DFT results

Mg3TaPd4 (P4/mmm), (110) surface, 4.1 Å film; DFT (PBEsol); work function: 4.06 eV
Ga<sub>4</sub>Cr<sub>2</sub>Sc (I4/mmm, No. 139), (101) facet, 7.8 Å thick film; SOGGA (remark: doubtful); work function: 4.68 eV